Compound & Space group & System & Theory & Remark & Result \\
\hline
diamond cubic Si & Fd-3m & Sc on Si's site, charge +1, atom: Sc with 9 Si at 2.57 to 3.18 Å, part of the defect & r2SCAN ΔSCF & such values missed their lab check, which had only other elements; one k-point can split like atoms by about 0.3 eV & Sc 2p BE shift referenced to the scandium-on-silicon defect with charge -1 0.93 eV; initial-state term of ΔE_B(Sc 2p) (reference: Sc on the Si site, defect charge -1) 0.92 eV; core-hole screening contribution to the Sc 2p binding-energy shift with respect to substitutional Sc_Si with charge -1 0.01 eV \\
cubic scandium(III) oxide & - & scandium–oxygen divacancy (V_Sc–V_O), charge -1, on the Sc site with 6 O at 2.08 to 2.16 Å, atom: Sc with 5 O at 1.97 to 2.13 Å, 2.3 Å from the defect & r2SCAN ΔSCF & such values missed their lab check, which had only other elements & scandium 2p core-electron binding energy minus its value at the same site in the defect-free lattice -0.39 eV; Sc 2p core-level binding energy shift relative to the average over Sc sites in the perfect crystal -0.42 eV; Sc 2p BE shift due to initial-state effects, relative to the same lattice site in the pristine bulk -0.41 eV; screening contribution to the Sc 2p binding-energy shift with respect to the corresponding site in the pristine crystal 0.02 eV \\